Simulation summary

Within PET-OMAD-S (machine-learned potential), BeHf [Cmmm] (remark: doubtful: the cell and its end members may not have kept one structure) is found to have a mixing energy relative to Be and Hf in the P63/mmc structure of -117.9 meV per atom.